Compound & Symmetry & Case & Theory & Result \\
\hline
TaWN & P31m & (10-10) surface, 18.0 Å film & r2SCAN+D3(BJ)-ATM & DOS within ~0.2 eV of E$_F$ 0.507 states/eV per atom \\
orthorhombic La$_2$Pd$_4$AgSb$_3$ & No. 21 & - & HSE06 & DOS within ~0.4 eV of E$_F$ 0.294 states/eV per atom \\